{"compound": "SiH2I2 on bare low-quartz SiO2(0001) with siloxane bridges", "system": "coverage 0.70 per nm², intact", "method": "r²SCAN+rVV10", "remark": "not checked against measurements", "adsorption energy (negative if bound) [eV]": -0.31}
{"compound": "SiMe3(OMe) adsorbed on bare NiSi(010), in the setting Pnma, whose b is the shortest axis", "system": "coverage 0.89 per nm², intact", "method": "r²SCAN+rVV10", "remark": "not checked against measurements; the thin slab distorts; the surface is metastable, as it has a lower form", "adsorption energy (negative if bound) [eV]": -1.08}
{"compound": "HfCl4 adsorbed on fluorinated monoclinic ZrO2(-111), with 18.0 F per nm²", "system": "coverage 0.75 per nm², intact", "method": "r²SCAN+rVV10", "remark": "not checked against measurements; the surface is metastable, as it has a lower form; a bond of the surface opens", "adsorption energy (negative if bound) [eV]": -0.86}
{"compound": "nitrogen adatom on a clean cobalt (0001) surface", "system": "coverage 1.19 per nm²", "method": "rev-vdW-DF2", "remark": "the same calculation in r2SCAN+rVV10 missed its lab check", "adsorption energy (negative if bound) [eV]": -5.46, "adsorption energy referenced to half a gas-phase N2 molecule [eV]": -0.30}
{"compound": "BH2N(C(CH3)(NCH3))(CH3) adsorbed on the Ni(111) surface", "method": "optB88-vdW//rev-vdW-DF2", "remark": "the same calculation in rev-vdW-DF2 missed its lab check", "adsorption energy E_ads (negative = bound) [eV]": -2.31, "ΔE_form (ref. BH3(g), NH3(g), CH4(g), H2(g)) [eV]": 0.78}
{"compound": "CH4 on mono-H-terminated Si(100)-(2×1), both dimer atoms carrying one H each", "system": "coverage 0.85 per nm², intact", "method": "rev-vdW-DF2//r²SCAN+rVV10", "remark": "not checked against measurements", "adsorption energy (negative if bound) [eV]": -0.12}
{"compound": "MeSO3H adsorbed on Ru(0001), with a quarter layer of O in hcp hollows (2×2)", "system": "coverage 0.99 per nm², intact", "method": "vdW-DF2", "remark": "not checked against measurements; at best metastable, as a reacted form is lower in r2SCAN+rVV10", "adsorption energy (negative if bound) [eV]": -0.99}
{"compound": "NO adsorption complex on OH-covered amorphous HfO2, with 6.7 OH groups/nm²", "system": "coverage 0.84 per nm², intact", "method": "ωB97M-V//r²SCAN+rVV10", "remark": "not checked against measurements; one small patch, and a learned potential made the glass", "adsorption energy (negative if bound) [eV]": -0.36}
{"compound": "BF3 on clean anatase TiO2(101)", "system": "coverage 0.86 per nm², intact", "method": "rev-vdW-DF2//r²SCAN+rVV10", "remark": "not checked against measurements", "adsorption energy (negative if bound) [eV]": -0.91}
{"compound": "Cr(CO)6 adsorbed on bare C54-TiSi2(001)", "system": "coverage 0.64 per nm², intact", "method": "r²SCAN+rVV10", "remark": "not checked against measurements; the thin slab distorts; the surface is metastable, as it has a lower form", "adsorption energy (negative if bound) [eV]": -2.81}
{"compound": "HCHO* on Si-terminated HfSi(210) (cell axes b < c < a)", "method": "optB88-vdW//rev-vdW-DF2", "remark": "the same calculation in rev-vdW-DF2 missed its lab check", "adsorption energy E_ads (negative = bound) [eV]": -1.89, "reaction energy to form it from the gases CH4, H2O and H2 [eV]": 0.37}
{"compound": "Co(iPr-dad)2 adsorbed on Al/Co-terminated CoAl(110)", "system": "iPr-dad: 1,4-diisopropyl-1,4-diazabutadiene", "method": "r²SCAN+rVV10//rev-vdW-DF2", "remark": "the same calculation in rev-vdW-DF2 missed its lab check; the energy of spin polarization is rev-vdW-DF2's; the slab's lower magnetic state isn't used", "adsorption energy E_ads (negative = bound) [eV]": -2.05, "formation energy (reference phases: Co(s), CH4(g), NH3(g), H2(g)) [eV]": 15.80}
{"compound": "HCOOH adsorbed on Cl-precovered Rh(111) with 6.0 Cl atoms per nm²", "system": "1.01 nm² cell", "method": "rev-vdW-DF2", "remark": "this method missed its lab check on clean surfaces", "adsorption energy E_ads (negative = bound) [eV]": -0.69}
{"compound": "GaMe adsorbed on hydroxylated α-Al2O3(0001), with 15.3 bridging OH per nm²", "system": "coverage 0.73 per nm², intact", "method": "ωB97M-V//r²SCAN+rVV10", "remark": "not checked against measurements", "adsorption energy (negative if bound) [eV]": -0.80}
{"compound": "NH2 adsorbed on amorphous Si3N4 with 4.3 NH2 and 4.3 NH per nm²", "system": "coverage 0.86 per nm², intact", "method": "rev-vdW-DF2//r²SCAN+rVV10", "remark": "not checked against measurements; one small patch, and a learned potential made the glass; the surface is metastable, as it has a lower form; a bond of the surface opens", "adsorption energy (negative if bound) [eV]": -1.86}
{"compound": "clean Cu2O(111) with adsorbed O3", "system": "coverage 0.81 per nm², intact", "method": "RPBE-D3//r²SCAN+rVV10", "remark": "the gap nearly closes, so it's sensitive to the cell and method; distant slab atoms move, so it may depend on the cell's size; the surface is metastable, as it has a lower form", "adsorption energy (negative if bound) [eV]": -1.68}
{"compound": "MoF6* on C2H5-precovered Mo(110), 3.6 C2H5 nm⁻²", "system": "1.12 nm² cell", "method": "rev-vdW-DF2", "remark": "this method missed its lab check on clean surfaces; the layer rearranges into a higher form than its reference, and a lower one may exist", "adsorption energy E_ads (negative = bound) [eV]": -3.06}
{"compound": "1,4-di-tert-butyl-1,4-diazabutadiene adsorbed on bare Cu(111)", "system": "coverage 0.67 per nm², intact", "method": "vdW-DF2", "remark": "the same calculation in r2SCAN+rVV10 missed its lab check", "adsorption energy (negative if bound) [eV]": 0.33}
{"compound": "clean RuAl(110) with adsorbed AlCl3", "system": "coverage 1.00 per nm², intact", "method": "rev-vdW-DF2", "remark": "the same calculation in r2SCAN+rVV10 missed its lab check; counts from the monomer, though the vapour can be largely dimers; at best metastable, as a reacted form is lower in r2SCAN+rVV10", "adsorption energy (negative if bound) [eV]": -2.30}
{"compound": "tricarbonyl(2,3-dimethylbutadiene)ruthenium adsorbed on diamond(100)-(2×1), with one H on each dimer atom", "system": "coverage 0.99 per nm², intact", "method": "r²SCAN+rVV10", "remark": "not checked against measurements", "adsorption energy (negative if bound) [eV]": -0.56}
{"compound": "BuNH2 adsorbed on bare W(110)", "system": "coverage 0.88 per nm², intact", "method": "rev-vdW-DF2", "remark": "the same calculation in r2SCAN+rVV10 missed its lab check", "adsorption energy (negative if bound) [eV]": -1.60}
{"compound": "hexafluorobutadiene adsorbed on AlN(0001), with NH2 on three in four of the top Al atoms and NH3 on the rest", "system": "coverage 1.00 per nm², intact", "method": "r²SCAN+rVV10", "remark": "not checked against measurements; the slab has an unscreened polarization field; at best metastable, as a reacted form is lower in r2SCAN+rVV10", "adsorption energy (negative if bound) [eV]": -0.52}
{"compound": "Hf(NEtMe)4 adsorbed on a free monolayer of MoS2", "system": "coverage 0.72 per nm², intact", "method": "RPBE-D3//r²SCAN+rVV10", "remark": "not checked against measurements", "adsorption energy (negative if bound) [eV]": -0.97}
{"compound": "Pt(111) with adsorbed N2", "method": "rev-vdW-DF2", "remark": "this method missed its lab check", "adsorption energy E_ads (negative = bound) [eV]": -0.31, "formation energy ΔE_f with respect to gaseous NH3 and H2 [eV]": 1.38}